Calculated properties

We ran rev-vdW-DF2 on the reaction N(CH3)3* → CH3N(CH2)CH3* + H* on Al/Ni-terminated NiAl(110) (remark: this method missed its lab check) and found that its activation barrier from the adsorbed reactant is 1.29 eV and its energy of the transition state relative to the gas-phase reactant is 0.28 eV.

When decomposition of surface-bound CH into carbon and H adatoms on Ir(211) is calculated with rev-vdW-DF2 (remark: this method missed its lab check), the activation barrier from the adsorbed reactant is 0.94 eV.

We ran rev-vdW-DF2 on COOH(a) → CO(a) + OH(a) on the molybdenum (111) surface (remark: this method missed its lab check) and found that its activation barrier from the adsorbed reactant is 0.19 eV.

We ran optB88-vdW//rev-vdW-DF2 on the dissociation of adsorbed SiH(CH₃)₃ into adsorbed Si(CH₃)₃ and H on Si-precovered Ru(0001) (11.8 Si atoms per nm²) (slab area 1.02 × 10⁻¹⁴ cm² per cell) (remark: the same calculation in rev-vdW-DF2 missed its lab check on clean surfaces' barriers; the surface itself rearranges; the layer rearranges into a lower form than its reference; counts from the reactant's rearranged layer) and found that its activation barrier from the adsorbed reactant is 0.34 eV.

We ran rev-vdW-DF2 on Co(CH₃N(CH₂)CH₂CH₂N(CH₃)CH₃)Cl₂* dissociation to CoCl₂* and CH₃N(CH₂)CH₂CH₂N(CH₃)CH₃* on Si-terminated CoSi₂(111) (remark: this method missed its lab check; the saddle has no imaginary mode on a rigid slab; the saddle is mainly another motion than the bond's breaking) and found that its activation barrier from the adsorbed reactant is 0.18 eV.

We ran r2SCAN+rVV10//rev-vdW-DF2 on the dissociation of adsorbed CHCHC into adsorbed CCHC and H on N-precovered Rh(111) (4.0 N atoms per nm²) (slab area 1.01 × 10⁻¹⁴ cm² per cell) (remark: the same calculation in rev-vdW-DF2 missed its lab check on clean surfaces' barriers; the layer rearranges into a higher form than its reference, and a lower one may exist; the slab's lower magnetic state isn't used) and found that its activation barrier from the adsorbed reactant is 0.92 eV, its reverse activation barrier from the separately adsorbed products is 0.40 eV and its energy of the transition state less that on the clean surface, both relative to the gas is 0.59 eV.

We ran rev-vdW-DF2 on H atom transfer from adsorbed HCO to the Si-terminated (112) surface of tetragonal MoSi₂, leaving CO* (remark: this method missed its lab check) and found that its activation barrier from the adsorbed reactant is 1.14 eV.

When the decomposition of Si₃H₈* into SiH₃SiH₂SiH₂* and H* over Si/Ti-terminated TiSi₂(131) in the C54 phase (lattice constants ordered a < b < c) is calculated with optB88-vdW//rev-vdW-DF2 (remark: the same calculation in rev-vdW-DF2 missed its lab check; it probably has a faster way to split), the activation barrier from the adsorbed reactant is 0.09 eV and the energy of the transition state relative to the gas-phase reactant is -1.80 eV.